Simulation summary

At the rev-vdW-DF2//r2SCAN+rVV10 level, the reaction [C2H3O2]* + Ru(EtCp)(NC4H4) → EtCp* + [C2H3O2]Ru(NC4H4) (Ru(EtCp)(NC4H4) = (ethylcyclopentadienyl)(pyrrolyl)ruthenium) at a full inhibitor layer of acetic acid (bound by AcOH + OH* → C2H3O2* + H2O; 3.4 per nm²), less one molecule per cell, on a-SiO₂ with a surface OH coverage of 4.1 per nm² (1.45 nm² cell) (remark: not checked against measurements; from a constrained structure, not a true saddle; one patch of a glass that a learned potential made; the slab has a lower form) shows an ETS − E(separated reactants) of 2.42 eV and a surface reaction barrier starting from the adsorbed state of 3.45 eV.